First-principles data

PBEsol gives a sheet of WSe2 an electron affinity of 3.46 eV.